## rhombohedral ZrBr [R-3m], freestanding sheet, 1-layer slab
PBE+D3(BJ) results
mean nearest-neighbour distance: 2.768 Å
distance between the outermost atomic planes: 6.131 Å
a: 3.491 Å

## orthorhombic InSe [Pnnm], (001) face, 4.1 Å thin film
PBEsol results
mean nearest-neighbour distance: 2.654 Å
film thickness (nucleus to nucleus): 3.192 Å
closest atom–atom distance: 2.654 Å